Computed values

ZnTiN2 (P3m1), (11-20) surface by r2SCAN => E_surf 1.44 J m⁻²
ScCuSb (P-6m2), (0001) surface by r2SCAN => E_surf 0.92 J m⁻²
PtSi2 (Cmce), (210) surface by r2SCAN => E_surf 0.75 J m⁻²
CaSi₄O₉ (C2, No. 5), (110) surface by r2SCAN (remark: may be polar) => E_surf 1.49 J m⁻²